When a (210)-oriented pyrochlore Lu<sub>2</sub>Ti<sub>2</sub>O<sub>7</sub> surface is calculated with r²SCAN, the surface energy per unit area is 1.64 J m⁻².
When MoO3 (R3) (temperature: 900, carriers: electrons, doping: 19) is calculated with AMSET, without screening, in r2SCAN with spin-orbit coupling, the Seebeck coefficient calculated with AMSET at 900 K and an electron concentration of 10¹⁹ cm⁻³ is -598 μV/K.
We ran HSE06 on Sr<sub>3</sub>Al<sub>2</sub>Si<sub>3</sub>O<sub>12</sub> (Ia-3d, cubic) and found that its calculated energy gap is 6.40 eV.
When In<sub>7</sub>Sb<sub>3</sub>Te<sub>6</sub> (C2, monoclinic) is calculated with HSE06, the V/N is 36.0 Å³/atom.
When BSe (R3m, rhombohedral) is calculated with HSE06+D3, the net spin moment is 0.00 μB per atom.
When Sn<sub>3</sub>W<sub>4</sub>S<sub>11</sub> (P3, trigonal) is calculated with r2SCAN+rVV10, the E<sub>form</sub> is -0.72 eV per atom.
We ran r2SCAN+rVV10 with independent particles and HSE06's gap, at long wavelengths on CuBe<sub>4</sub>N<sub>3</sub> (R-3m, rhombohedral) (gap: HSE06, wavelength: 589, thickness: 500) and found that its static refractive index in the independent-particle approximation is 2.53 and its long-wavelength birefringence in the independent-particle approximation is 0.109.
When K2Mg3Te4 (C222) is calculated with r2SCAN+rVV10, the V/N is 34.0 Å³/atom.